{"compound": "process SiHI2(g) + e⁻ → SiI2(g) + H⁺(g) + 2e⁻", "method": "r2SCAN-D4//ωB97X-D3(BJ)", "remark": "not checked against measurements", "thermochemical reaction threshold ΔE(0 K) [eV]": 15.88}
{"compound": "electron-impact cracking of GeFI2 gas to GeFI⁺ + I + 2e⁻", "method": "PBE0-D3(BJ)//ωB97X-D3(BJ)", "remark": "not checked against measurements", "thermochemical reaction threshold ΔE(0 K) [eV]": 10.39}
{"compound": "the gas-phase dissociative electron attachment e⁻ + ZrCpCl3 → ZrCl3⁻ + Cp", "method": "ωB97M-V//ωB97X-D3(BJ)", "remark": "not checked against measurements; a ground state's spin is unsure", "thermochemical reaction threshold ΔE(0 K) [eV]": 2.81}
{"compound": "H2O⁺ + AlCl + 2e⁻ fragmentation channel of gas-phase AlCl(OH2) under electron impact", "method": "B2GP-PLYP-D3(BJ)//ωB97X-D3(BJ)", "remark": "not checked against measurements", "thermochemical reaction threshold ΔE(0 K) [eV]": 12.76}
{"compound": "electron-attachment-induced fragmentation of vapor-phase CrF5 into CrF4⁻ and neutral F", "method": "PBE0-D3(BJ)//ωB97X-D3(BJ)", "remark": "not checked against measurements", "thermochemical reaction threshold ΔE(0 K) [eV]": -2.09}
{"compound": "the gas-phase dissociative ionization e⁻ + TaEtCl3 → TaEtCl2 + Cl⁺ + 2 e⁻", "method": "B2GP-PLYP-D3(BJ)//ωB97X-D3(BJ)", "remark": "not checked against measurements; a ground state's spin is unsure", "thermochemical reaction threshold ΔE(0 K) [eV]": 17.62}
{"compound": "the gas-phase dissociative electron attachment e⁻ + ZrF2Cl2 → ZrF2Cl + Cl⁻", "method": "B2GP-PLYP-D3(BJ)//ωB97X-D3(BJ)", "remark": "not checked against measurements", "thermochemical reaction threshold ΔE(0 K) [eV]": 1.52}
{"compound": "gas-phase dissociative electron attachment e⁻ + BMe2(NSi2H6) → BMe2 + NSi2H6⁻", "method": "r2SCAN-D4//ωB97X-D3(BJ)", "remark": "not checked against measurements", "thermochemical reaction threshold ΔE(0 K) [eV]": 2.52}
{"compound": "fragmentation of gaseous SnF(OH)2 into SnF(OH) and OH⁻ upon electron capture", "method": "r2SCAN-D4//ωB97X-D3(BJ)", "remark": "not checked against measurements", "thermochemical reaction threshold ΔE(0 K) [eV]": 0.17}
{"compound": "the gas-phase dissociative electron attachment e⁻ + MoO2Br → MoO2⁻ + Br", "method": "ωB97M-V//ωB97X-D3(BJ)", "remark": "not checked against measurements", "thermochemical reaction threshold ΔE(0 K) [eV]": 1.74}
{"compound": "the gas-phase dissociative ionization e⁻ + SiFCl2 → SiCl2⁺ + F + 2 e⁻", "method": "ωB97M-V//ωB97X-D3(BJ)", "remark": "not checked against measurements", "thermochemical reaction threshold ΔE(0 K) [eV]": 14.09}
{"compound": "gas-phase dissociative ionization e⁻ + SnMe3(dmae) → SnMe3⁺ + dmae + 2 e⁻", "system": "dmae: 2-dimethylaminoethoxo", "method": "PBE0-D3(BJ)//ωB97X-D3(BJ)", "remark": "not checked against measurements", "thermochemical reaction threshold ΔE(0 K) [eV]": 9.63}
{"compound": "process SiCl2Br2(g) + e⁻ → SiCl2Br(g) + Br⁺(g) + 2e⁻", "method": "ωB97M-V//ωB97X-D3(BJ)", "remark": "not checked against measurements", "thermochemical reaction threshold ΔE(0 K) [eV]": 15.56}
{"compound": "dissociative electron ionisation of an isolated PtBr(CO)2 molecule into PtBr(CO)⁺, neutral CO and 2 outgoing electrons", "method": "r2SCAN-D4//ωB97X-D3(BJ)", "remark": "not checked against measurements", "thermochemical reaction threshold ΔE(0 K) [eV]": 11.03}
{"compound": "the gas-phase dissociative ionization e⁻ + GeMe4 → GeMe3 + CH3⁺ + 2 e⁻", "method": "CCSD(T)//ωB97X-D3(BJ)", "remark": "not checked against measurements", "thermochemical reaction threshold ΔE(0 K) [eV]": 13.29}
{"compound": "gas-phase dissociative ionization e⁻ + ZnEt(OH) → Zn(OH) + C2H5⁺ + 2 e⁻", "method": "CCSD(T)//ωB97X-D3(BJ)", "remark": "not checked against measurements", "thermochemical reaction threshold ΔE(0 K) [eV]": 11.21}
{"compound": "the gas-phase dissociative ionization e⁻ + OsO2Cl2 → OsOCl2 + O⁺ + 2 e⁻", "method": "CCSD(T)//ωB97X-D3(BJ)", "remark": "not checked against measurements; some of this molecule's thresholds have a large triples correction", "thermochemical reaction threshold ΔE(0 K) [eV]": 18.24}
{"compound": "gas-phase ion-pair formation e⁻ + 4-CF3C6H4NH2 → C7H5F3N⁺ (SMILES [NH]c1ccc(C(F)(F)F)cc1) + H⁻ + e⁻", "system": "parent molecule: 4-(trifluoromethyl)aniline", "method": "PBE0-D3(BJ)//ωB97X-D3(BJ)", "remark": "not checked against measurements", "thermochemical reaction threshold ΔE(0 K) [eV]": 11.82}
{"compound": "gas-phase dissociative electron attachment e⁻ + YH(NHMe)2 → YH(NHMe)⁻ + NHMe", "method": "r2SCAN-D4//ωB97X-D3(BJ)", "remark": "not checked against measurements", "thermochemical reaction threshold ΔE(0 K) [eV]": 3.09}
{"compound": "the gas-phase dissociative ionization e⁻ + MoOCl(OtBu) → MoOCl + OtBu⁺ (rearranged) + 2 e⁻", "method": "PBE0-D3(BJ)//ωB97X-D3(BJ)", "remark": "not checked against measurements", "thermochemical reaction threshold ΔE(0 K) [eV]": 10.05}
{"compound": "the gas-phase ion-pair formation e⁻ + MnCl(CO)5 → Mn(CO)5⁺ + Cl⁻ + e⁻", "method": "r2SCAN-D4//ωB97X-D3(BJ)", "remark": "not checked against measurements", "thermochemical reaction threshold ΔE(0 K) [eV]": 7.39}
{"compound": "gas-phase dissociative ionization e⁻ + InH2Et → InHEt + H⁺ + 2 e⁻", "method": "CCSD(T)//ωB97X-D3(BJ)", "remark": "not checked against measurements", "thermochemical reaction threshold ΔE(0 K) [eV]": 16.61}
{"compound": "gas-phase dissociative electron attachment e⁻ + GeCl2(SMe2) → GeCl(SMe2)⁻ (as loosely held pieces) + Cl", "method": "PBE0-D3(BJ)//ωB97X-D3(BJ)", "remark": "not checked against measurements", "thermochemical reaction threshold ΔE(0 K) [eV]": 3.29}
{"compound": "electron-attachment-induced cleavage of vapor-phase TaCl2(NH2) into neutral TaCl(NH2) and the atomic chlorine anion", "method": "r2SCAN-D4//ωB97X-D3(BJ)", "remark": "not checked against measurements; a ground state's spin is unsure", "thermochemical reaction threshold ΔE(0 K) [eV]": 1.47}